Simulation summary

formula, symmetry, functional, remark, ΔE_f [eV per atom], experiment
AgTlTe, Pnma, MACE-MPA-0 (machine-learned potential), -, -0.24, "formation enthalpy = -62.8 kJ/mol, or -0.217 eV/atom (298 K, EMF)"
Y2Sc2Ga3N7, Imm2, DFT (PBE), doubtful: it includes the strain energy of another functional's geometry, -0.94, -